Computed values

We ran PBE on Ga8Al2AsP3Sb6 (space group P1) and found that its energy of mixing from Ga4AlAs2Sb3 and Ga4AlP2Sb3 in the Cm structure is -1.298 meV/atom.